Calculated properties

Formula & Case & Theory & Remark & Infrared intensity per cell of a single line as high as the gain peak [km/mol] \\
\hline
Si(100)-(2×1)-H phase with all dimers doubly occupied as H–Si–Si–H & gain peak (mostly the antisymmetric C-H stretch of CH3 bonded to C) in the infrared difference spectrum (after less before, reacting groups only, field normal to the surface, 20 cm-1 line width) of the step Si-H* + Si(nPr)Cl3 → Si-Si(nPr)Cl2* + HCl, cell area 1.2 nm² & r2SCAN+rVV10 & not checked against measurements; the product may have lower forms & 15 \\